First-principles data

rutile SnO$_{2}$, Sb$_{\mathrm{Sn}}$ center, charge +1, atom: Sn with 6 O at 2.05 to 2.11 Å, 3.2 Å from the defect; PBEsol ΔSCF on r2SCAN geometries (remark: such values missed their lab check, which had only other elements); Sn 3d binding energy shift with respect to the pristine bulk: 0.46 eV